DFT results

IrSb₃ (iridium triantimonide) (Im-3), +1.6% strain along [111], no Poisson relaxation
functional: r2SCAN
energy relative to the unstrained cell: 3.855 meV/atom
uniaxial stress, positive in tension: 2.987 GPa

Si5 Sn1 (P3m1), +2.4% [0001]/[11-20] shear strain
functional: PET-MAD-S 1.6 (machine-learned potential)
energy relative to the unstrained cell: 1.481 meV/atom
shear stress: 0.912 GPa

Mg1 O4 Zn3 (Cm), (001) plane strained biaxially by +1.5%
functional: CHGNet 0.3.0+D3(BJ) (machine-learned potential)
energy relative to the unstrained cell: 2.279 meV/atom
mean in-plane stress, positive in tension: 1.963 GPa

Y6ScInN8 (P2/m), +0.5% biaxial strain in the (001) plane
functional: PET-OMat-S (machine-learned potential)
energy relative to the unstrained cell: 0.781 meV/atom
mean in-plane stress, positive in tension: 1.758 GPa